Calculated properties

r²SCAN run on CsSr2PaO5 (space group Immm) finished: formation energy per atom = -3.18 eV/atom
r²SCAN run on CoNi2Ir (space group P2/m) finished: compression modulus = 245 GPa
r2SCAN+U run on Ba2MnHfO6 (space group Fm-3m) finished: formation energy per atom = -3.11 eV/atom
r2SCAN+U+rVV10 run on Cs2WBr2Cl4 (space group I4/mmm) finished: E_above_hull = 0.0 meV/atom, mass density = 4.44 g/cc